1. clean GaN(101̄0), S atom (bonded to H and C, and to Ga of the surface) of intact adsorbed EtSH, coverage 1.01 per nm²: PBEsol ΔSCF on r2SCAN+rVV10 geometries (remark: its lab check passed, but had no case like this; at best metastable, as a reacted form is lower) EB(S 2p3/2) (adsorbate-free surface E_vac = 0, calibrated to one experimental line) 169.37 eV
2. bare Cu2O(111), S atom (bonded to H and C, and to Cu of the surface) of intact adsorbed EtSH, coverage 0.81 per nm²: PBEsol ΔSCF on r2SCAN+rVV10 geometries (remark: its lab check passed, but had no case like this; another termination may be more stable; the surface is metastable, as it has a lower form; less sure, as electrons probably drifted into a level that the hole pulls down) EB(S 2p3/2) (adsorbate-free surface E_vac = 0, calibrated to one experimental line) 169.35 eV
3. amorphous SiO2 on amorphous InGaZnO4, added S atom (bonded to 3 O at 1.53 to 1.56 Å; 2.8 Å into the amorphous InGaZnO4 from the interface) at an O vacancy with added S (charge +6; 2.8 Å into the amorphous InGaZnO4 from the interface) in a stack: r2SCAN ΔSCF on HSE06 geometries (remark: atoms' shifts narrowly missed their lab check; one small model of the interface; includes a wider rearrangement of the stack; an unsure alignment; atoms move off their sites; the passivant doesn't stay bonded at the defect) S 2p3/2 core-level binding energy referenced to the a-InGaZnO₄ VBM (calibrated against one experimental line) 166.63 eV
4. W(110) (clean surface), S atom (bonded to 3 O and C) of intact adsorbed MeSO3H, coverage 0.88 per nm²: RPBE ΔSCF on r2SCAN+rVV10 geometries (remark: its lab check passed, but had no case like this; at best metastable, as a reacted form is lower) S 2p3/2 BE (vs. EF, one-point calibration to experiment) 168.57 eV